Simulation summary

We ran r2SCAN+SOC on an orthorhombic Ba₂Au₂Sn(1 0 0) slab in Immm (t_film = 9.5 Å) and found that its calculated electronic band gap is 0.0 eV. When monoclinic Zr₃FeCu in C2/m is calculated with DFT (LDA), the calculated electronic band gap is 0.0 eV. When a monoclinic Cs₂SnHg₂Te₄(0 1 0) slab in C2/m (t_film = 7.0 Å) is calculated with DFT-HSE06, the calculated electronic band gap is 1.6 eV. We ran DFT-PBEsol on a hexagonal Pd₃Au₃Ag(0001) slab in P6₃/m (t_film = 11.7 Å) and found that its calculated electronic band gap is 0.0 eV. When a tetragonal SrIrGe₃(1 0 0) slab in I4mm (t_film = 8.9 Å) is calculated with DFT-HSE06, the calculated electronic band gap is 0.0 eV. When a tetragonal W₄Mn(1 0 0) slab in I4/m (t_film = 10.3 Å) is calculated with r2SCAN+rVV10, the calculated electronic band gap is 0.0 eV. When La4InGa2 in R-3m is calculated with DFT-PBEsol, the calculated electronic band gap is 0.0 eV. When a hexagonal W₂Fe₃P(10-10) slab in P6₃/mmc (t_film = 4.1 Å) is calculated with DFT-r2SCAN, the calculated electronic band gap is 0.0 eV. We ran DFT-HSE06 on a tetragonal Co₂ZnAl₃(1 1 0) slab in P4/mmm (t_film = 6.1 Å) and found that its calculated electronic band gap is 0.0 eV. When monoclinic Ba₅As₂ in C2/c is calculated with DFT-HSE06, the calculated electronic band gap is 0.0 eV. We ran v2-sregTM on hexagonal ScAuSi in P-6m2 and found that its calculated electronic band gap is 0.0 eV. When cubic TaCoNiAl in F-43m is calculated with HISS, the calculated electronic band gap is 0.0 eV. We ran DFT-r2SCAN on a tetragonal MoRh₂Co(1 0 0) slab in I4/mmm (t_film = 3.8 Å) and found that its calculated electronic band gap is 0.0 eV. When Zn2ZrTiSn2O10 in Cm is calculated with OFR2, the calculated electronic band gap is 2.7 eV. We ran SG4 on a hexagonal ordered BaAgAs₀.₅Sb₀.₅(11-20) slab in P-6m2 (t_film = 7.0 Å) (remark: doubtful: the gap is so narrow that the bands may be crossed or inverted) and found that its calculated electronic band gap is 0.0 eV. We ran DFT-r2SCAN on MgHgTe2 in Pmn21 and found that its calculated electronic band gap is 1.0 eV.